RbGd₂AsS₂ [P3̄m1, No. 164]
functional: PBE
cell volume per atom: 28 Å3/atom